Calculated properties

[r²SCAN+rVV10 + transition-state theory with a kT/h prefactor] a regular Al-O bond near the interface of Al2O3 on In-terminated InAs(001), 2.4 Å into the amorphous Al2O3 from interface 1, the upper cation-terminated (001) face of InAs against Al2O3, total charge 0, reaction: among the atoms of Al-O + H2, a step that breaks O-Al, O-Al, Al-O, Al-O, Al-O, Al-O and H-H and forms In-H, Al-O, Al-O, O-Al and O-H (remark: one path at one site in one model; a more direct path may be much lower; HSE06 and r2SCAN have different tops; not checked against measurements): log10 of the zero-point-corrected forward rate per second (at 125 °C) = -0.3, log10 of the zero-point-corrected forward rate per second (at 400 °C) = 5.3, log10 of the zero-point-corrected reverse rate per second (at 125 °C) = 2.7, log10 of the zero-point-corrected reverse rate per second (at 400 °C) = 7.1
[RPBE + transition-state theory with a kT/h prefactor] V_O near the SiO2/Si(110) interface, 0.7 Å into the amorphous SiO2 from interface 1, total charge 0, reaction: Si-Si + H2 → Si-H + H-Si (remark: one path at one site in one model; may include a change elsewhere in the stack; not checked against measurements): log10 of the zero-point-corrected forward rate per second (at 125 °C) = -6.0, log10 of the zero-point-corrected forward rate per second (at 400 °C) = 1.9, log10 of the zero-point-corrected reverse rate per second (at 125 °C) = -13.3, log10 of the zero-point-corrected reverse rate per second (at 400 °C) = -2.4
[HSE06 + transition-state theory with a kT/h prefactor] Si dangling bond (three O back-bonds) near the interface of nitrided SiO2 on Si0.75Ge0.25(110), the Si0.75Ge0.25 being strained to Si, 6.1 Å into the amorphous SiO2 from interface 1, total charge +1, reaction: Si-H + H on an anion → bare Si + H2 (remark: one path at one site in one model; this method missed its lab check): log10 of the zero-point-corrected forward rate per second (at 125 °C) = 7.4, log10 of the zero-point-corrected forward rate per second (at 400 °C) = 9.9, log10 of the zero-point-corrected reverse rate per second (at 125 °C) = 10.9, log10 of the zero-point-corrected reverse rate per second (at 400 °C) = 11.9
[r²SCAN + transition-state theory with a kT/h prefactor] vacant O site near the boundary between HfO2/SiO2 and a Si0.75Ge0.25(001) layer constrained to the in-plane Si lattice constant, 1.2 Å into the amorphous SiO2 from interface 1, the upper (001) face of Si0.75Ge0.25 against SiO2, total charge 0, reaction: Si-Si + HF → Si-F + H-Si (remark: one path at one site in one model; may include a change elsewhere in the stack; not checked against measurements): log10 of the zero-point-corrected forward rate per second (at 125 °C) = 2.7, log10 of the zero-point-corrected forward rate per second (at 400 °C) = 7.1, log10 of the zero-point-corrected reverse rate per second (at 125 °C) = -27.9, log10 of the zero-point-corrected reverse rate per second (at 400 °C) = -11.0
[r²SCAN+rVV10 + transition-state theory with a kT/h prefactor] Ge dangling bond with mixed back-bonding (two Si, one Ge) near SiO2-covered relaxed Si0.5Ge0.5(001), 1.4 Å into the Si0.5Ge0.5 from interface 1, total charge 0, reaction: Ge-Cl + H2O → Ge-OH + HCl (remark: one path at one site in one model; an end point may not be fully relaxed; more than one step, with one saddle converged; not checked against measurements): log10 of the zero-point-corrected forward rate per second (at 125 °C) = 3.7, log10 of the zero-point-corrected forward rate per second (at 400 °C) = 7.7
[HSE06 + transition-state theory with a kT/h prefactor] V_O near the GeO2/Ge(001) interface, 0.6 Å into the amorphous GeO2 from interface 1, total charge 0, reaction: among the atoms of Ge-Ge + NH3, a step that breaks N-H and forms Ge-H (remark: one path at one site in one model; a more direct path may be much lower; an end point may not be fully relaxed; the path dips below its start; not checked against measurements): log10 of the zero-point-corrected forward rate per second (at 125 °C) = 10.4, log10 of the zero-point-corrected forward rate per second (at 400 °C) = 11.7